First-principles data

According to r2SCAN meta-GGA, trigonal Cd2CsLi3Se4 (No. 164) has a density of 4.59 g/cm³, an energy above competing phases of 47 meV/atom and a cohesive energy of 2.93 eV/atom. According to r2SCAN meta-GGA, orthorhombic FeGdSi2 (No. 63) has a density of 6.59 g/cm³, an energy above competing phases of 15 meV/atom, a cohesive energy of 5.09 eV/atom and a states at Fermi level of 0.31 per eV per atom. According to r2SCAN meta-GGA, rhombohedral Be2N2Zn (No. 160) has a density of 4.53 g/cm³ and a cohesive energy of 4.50 eV/atom. At the r2SCAN meta-GGA level, trigonal CoLa7N2 (No. 164) shows a density of 6.15 g/cm³, an energy above competing phases of 36 meV/atom, a cohesive energy of 4.79 eV/atom and a states at Fermi level of 0.54 per eV per atom. According to r2SCAN+rVV10, tetragonal BiO2Tl (No. 81) has a density of 9.51 g/cm³, an energy above competing phases of 6 meV/atom and a cohesive energy of 3.75 eV/atom. At the DFT (PBE) level, monoclinic CrCuO7V (No. 9) shows a density of 2.88 g/cm³, an energy above competing phases of 55 meV/atom and a cohesive energy of 5.05 eV/atom. According to r2SCAN+rVV10, orthorhombic Ba4BiKP2 (No. 63) has a density of 4.67 g/cm³ and a cohesive energy of 3.47 eV/atom. According to r2SCAN+rVV10, CuPt-ordered Ga2SbAs (R3m) has a density of 5.48 g/cm³, an energy above competing phases of 40 meV/atom and a cohesive energy of 3.26 eV/atom.